Simulation summary

| Crystal | Space group | Case | Method | Ionization energy [eV] |
|---|---|---|---|---|
| HfPtS4 | P2/m | 2D sheet, N = 2 layers | rev-vdW-DF2 | 6.19 |
| KO3Cl phase II | R3m | (11-20) surface, 8.6 Å film | GGA-PBEsol | 6.45 |